Computed values

Crystal, Space group, System, Method, Remark, Result
C, Fd-3m, "interstitial copper at an intrinsic stacking fault on the (111) plane, charge +1, relative to its lowest site in the bulk", r²SCAN (VASP), not checked against measurements, "site energy (11.2 Å from the fault's middle, beside 10 C) 0.019 eV"
CdSe, P6₃mc, "He_i at the I2 fault lying in the (0001) plane, charge 0, relative to its lowest site in the bulk", PBEsol on rescaled r²SCAN geometries (VASP), not checked against measurements, "site energy (1.3 Å from the fault's middle towards the cation face, beside 4 Cd) 0.115 eV"
Au, Fm-3m, "S substituting for Au at an intrinsic stacking fault (ISF) on (111), relative to its site in the bulk", PBEsol on rescaled r²SCAN geometries (VASP), not checked against measurements; a lower structure may be missing, "site energy (1.2 Å from the fault's middle, in hexagonal stacking) -0.047 eV; site energy (3.6 Å from the fault's middle, in cubic stacking) -0.027 eV"
InAs, F-43m, "interstitial lithium at an intrinsic stacking fault on the (111) plane, charge +1, relative to its lowest site in the bulk on the polar fault's lower-energy side", HSE06 on r²SCAN geometries (VASP), not checked against measurements; uncertain by about 0.005 eV from the potential step across the fault, "site energy (2.1 Å from the fault's middle towards the cation face, beside 3 As) 0.164 eV; site energy (5.8 Å from the fault's middle towards the cation face, beside 4 As) -0.003 eV"
Al₃Sc, Pm-3m, "aluminum vacancy at a coherent twin boundary with (111) as the twin plane, a mirror twin, relative to its site in the bulk", PBEsol on rescaled r²SCAN geometries (VASP), not checked against measurements, "site energy (0.0 Å from the fault's middle, beside 8 Al and 4 Sc) -0.137 eV; site energy (2.3 Å from the fault's middle, beside 8 Al and 4 Sc) 0.036 eV"
AlN, F-43m, "Sn substituting for Al at an intrinsic stacking fault (ISF) on (111), charge +1, relative to its site in the bulk on the polar fault's lower-energy side", r²SCAN (VASP), not checked against measurements; uncertain by about 0.02 eV from the potential step across the fault, "site energy (0.3 Å from the fault's middle towards the cation face, in hexagonal stacking) 0.377 eV; site energy (2.2 Å from the fault's middle towards the anion face, in hexagonal stacking) 0.514 eV; site energy (2.8 Å from the fault's middle towards the cation face, in cubic stacking) 0.120 eV; site energy (4.7 Å from the fault's middle towards the anion face, in cubic stacking) 0.519 eV; site energy (12.3 Å from the fault's middle towards the anion face, in cubic stacking) 0.517 eV"
BP, F-43m, "phosphorus vacancy at a coherent twin boundary with (111) as the twin plane, a rotation twin, charge +1, relative to its site in the bulk on the polar fault's lower-energy side", PBEsol on rescaled r²SCAN geometries (VASP), not checked against measurements; uncertain by about 0.005 eV from the potential step across the fault, "site energy (1.0 Å from the fault's middle towards the cation face, in hexagonal stacking) 0.165 eV; site energy (1.6 Å from the fault's middle towards the anion face, in cubic stacking) 0.097 eV; site energy (4.3 Å from the fault's middle towards the anion face, in cubic stacking) 0.016 eV"
Mo, Im-3m, "solute Sb on the (110) surface, unreconstructed, with the step along [1-11], on the vicinal (5 4 -1) surface with terraces 11.5 Å wide, one Sb per 8.1 Å of step, relative to Sb in place of a top-layer Mo atom in the terrace's middle", DFT-PBEsol, not checked against measurements, "site energy (in place of a step-edge Mo atom) -0.49 eV; site energy (attached to the step as an adatom, with the extra Mo atom at the bulk's energy) -0.34 eV; site energy (as an adatom on the terrace, with the extra Mo atom at the bulk's energy) 0.30 eV"
Ag, Fm-3m, "S on Ag's site at the coherent twin boundary on (111), relative to its site in the bulk", PBEsol on rescaled r²SCAN geometries (VASP), not checked against measurements, "site energy (0.0 Å from the fault's middle, in hexagonal stacking) -0.040 eV; site energy (2.4 Å from the fault's middle, in cubic stacking) -0.040 eV"
Cu, Fm-3m, "Sb solute atom at the (111) surface, unreconstructed, with the B step (close-packed, with a triangular microfacet), on the vicinal (332) surface with terraces 11.7 Å wide, one Sb per 7.6 Å of step, relative to Sb in place of a top-layer Cu atom in the terrace's middle", RPBE on rescaled PBEsol geometries, not checked against measurements; sensitive to the k-mesh, "site energy (in place of a step-edge Cu atom) -0.38 eV; site energy (in place of a top-layer Cu atom at the step's foot) 0.87 eV; site energy (attached to the step as an adatom, with the extra Cu atom at the bulk's energy) -0.13 eV; site energy (as an adatom on the terrace, with the extra Cu atom at the bulk's energy) 0.44 eV"